DFT results

| Compound | Symmetry | Method | Result |
|---|---|---|---|
| GaAl₂BP₄ | Amm2 | r2SCAN | length of lattice vector a 3.696 Å; b 7.413 Å; cell length c 10.61 Å; D_calc 2.951 g/cc; average nearest-neighbor distance 2.184 Å |
| ordered Sr₂Al₀.₅Ga₁.₅O₅ | Fmm2 | MACE-MPA-0 (machine-learned potential) | frequency of the lowest Γ-point optical mode (negative values denote imaginary frequencies) -65.72 cm-1 |